Calculated properties

With Meep, on r2SCAN+rVV10 with the gap of HSE06, we obtain for Li₈InGa₇Te₁₆ [No. 81] (gap: HSE06) a mask's best-focus shift between two pitches of 5.8 nm and a contrast for dense lines and spaces on the mask of 95.6 %. Calculations on IrPdIn₂ [No. 225] (gap: HSE06) with Meep, on r2SCAN yield a mask's best-focus shift between two pitches of 5.4 nm and a contrast for dense lines and spaces on the mask of 96.6 %. Calculations on Nb₅GeSb₂ [No. 140] (gap: HSE06) with an index that was given by hand (remark: with an index that was given by hand) yield a mask's best-focus shift between two pitches of 4.9 nm, a thickness for OD 3 at 193 nm of 43 nm, a contrast for dense lines and spaces on the mask of 95.4 %, an optical constant n of the film at a wavelength of 193 nm of 2.35 and a film k at 193 nm of 2.42. With an index that was given by hand, we obtain for ReRuB₂ [No. 187] (gap: HSE06) (remark: with an index that was given by hand) a mask's best-focus shift between two pitches of 6.4 nm, a thickness for OD 3 at 193 nm of 35 nm, a contrast for dense lines and spaces on the mask of 93.4 %, an optical constant n of the film at a wavelength of 193 nm of 2.23 and a film k at 193 nm of 2.92.